Simulation summary

Compound  Symmetry  Functional  Harmonic mean of the directional hole effective masses [m_0]
potassium actinium lanthanum sulfide K₂AcLaS₄  P2/m, No. 10  SOGGA  0.734